First-principles data

NbTi5 (space group Amm2) was studied in vdW-DF2, where its average DOS within approximately ±0.2 eV of the Fermi level equals 1.368 states/eV per atom.

Within WC, Ni3Co5Ru2 (space group P3m1) is found to have an average DOS within approximately ±0.2 eV of the Fermi level of 1.182 states/eV per atom, a spin polarization P close to the Fermi level of -37.35 % and a largest atomic spin magnetic moment of 1.745 μB.